* single gas-phase pair of neutral Ti and Mo atoms, lowest-energy state found, with respect to the isolated atoms: scalar-relativistic r2SCAN (remark: not checked against measurements; r2SCAN's free Ti atom has a configuration that isn't the lowest in CCSD(T)) V(r = 1.5 Å) 3.775 eV, V(r = 1.6 Å) 0.537 eV, V(r = 1.8 Å) -1.570 eV, V(r = 2 Å) -1.968 eV
* substrate-free ZrO₂ film 4 cation layers thick, cut parallel to the (112) plane of the tetragonal P42/nmc crystal, Miller indices referred to a 3.6 × 3.6 × 5.2 Å cell, clean surface: r2SCAN+rVV10 (remark: not checked against measurements) relative energy of the parent bulk polymorph, referenced to bulk monoclinic P21/c 60.9 meV per cation
* Al (Fm-3m, #225), randomly distributed H interstitials, defect-to-lattice-site ratio 5.8:100: PBEsol rms displacement u_rms of atoms from their lattice sites 0.07 Å, largest principal strain against the perfect crystal at equal volume (in any cell, uncertain by up to 2 points) 0.5 %, average interstitial–Al coordination number 4
* AlN(0001), with three F for every four top Al atoms, etch step *AlF2 + HCl(g) → *AlF2-Cl + H (on 1 N) (HCl splitting its H-Cl bond), surface area of 1.00 nm² per cell: HSE06-D3(BJ)//r2SCAN+rVV10 (remark: not checked against measurements; a higher saddle may lie on the way; a lower path may exist; the polar slab has an unscreened field; the saddle covers only a later part of the step) intrinsic activation energy (relative to the adsorbed reactant) 1.40 eV, ΔE_TS (relative to the separated reactants) 0.08 eV
* β-Si3N4(0001) with 6.0 NH2 and 6.0 NH per nm², surface N atom (bonded to 2 H and Si, and to Al of the adsorbate; donating an H bond to N; level with the adsorbate-free surface's top heavy atom) beside intact adsorbed AlMe2(OiPr), coverage 0.67 per nm²: r2SCAN on r2SCAN+rVV10 geometries ground-state Bader charge of N -1.73 e, Q_Bader of N (final state, incl. core-hole charge) -1.51 e
* SiHCl3 adsorbed on TiN(111), with a full layer of NH in the places of the next N, coverage 1.08 per nm², intact: vdW-DF2 (remark: not checked against measurements; an idealized termination) E_ad (negative values indicate attraction to the surface) -0.38 eV
* the gas-phase dissociative electron attachment e⁻ + SOBr → SO⁻ + Br: B2GP-PLYP-D3(BJ)//ωB97X-D3(BJ) (remark: not checked against measurements) reaction threshold energy from thermochemistry at 0 K 0.68 eV
* InGaZnO₄ (P2/m, #10), Si replacing Ga next to a Zn vacancy defect, Ga and Zn ordered in rows, charge -1, atom: O with 2 Ga at 1.83 to 1.96 Å and 1 Zn at 1.91 Å, 2.1 Å from the defect: r²SCAN ground-state Bader charge of O -1.27 e, defect-induced change in the Bader charge on oxygen 0.03 e